| formula | space group | system | theory | remark | mean electron effective mass [electron masses] |
|---|---|---|---|---|---|
| rhombohedral Li3MoO3H3 | R3, No. 146 | - | WC | - | 3.30 |
| triclinic C34H44 | P-1, No. 2 | at 0.5 GPa | rVV10 | doubtful: the cell isn't fully relaxed | 3.89 |
| triclinic C6H4ClNO2 | P-1, No. 2 | at 1.5 GPa | rVV10 | - | 1.30 |
| triclinic AgAlGeS4 | P1, No. 1 | - | PBEsol | doubtful: the gap is so narrow that the bands may be inverted | 1.50 |
| tetragonal ordered BaSe0.8Te0.2 | I4/m, No. 87 | - | PBEsol | doubtful | 0.35 |
| trigonal PbMnZnF6 | P312, No. 149 | - | rSCAN | - | 0.61 |
| triclinic CH3F2NOS | P-1, No. 2 | at 1 GPa | HSE06+D3(BJ) | - | 1.03 |
| trigonal CaK2Se2 | P-3m1, No. 164 | +0.8% biaxial strain in the (10-10) plane | PBEsol+D3(BJ) | - | 0.24 |
| cubic CsKNaYCl6 | F-43m, No. 216 | - | LDA | - | 0.80 |
| orthorhombic TiSi2O6 | C222, No. 21 | at 5 GPa | SCAN | doubtful | 3.14 |
| C26H12S8 | P-1 | at 1 GPa | vdW-DF | doubtful | 2.25 |
| monoclinic Te2SeSO8 | Cm, No. 8 | -0.5% uniaxial strain along [010] | GLLB-SC | - | 0.68 |